Computed values

## CsV8MoSn6Sb5 [Cmmm]
r²SCAN+rVV10 results
shear modulus: 37 GPa
Young's modulus: 89 GPa